{"formula": "HfO2: monoclinic HfO2 with 1 Ti and 2 H added, and 1 Hf removed, structure a64f3f", "xc": "PBEsol", "total energy change from the initial state [eV]": -0.50}
{"formula": "CaSnAs₂", "sg": "I4/mcm, #140", "xc": "r²SCAN+rVV10", "formation energy per atom [eV atom⁻¹]": -0.68}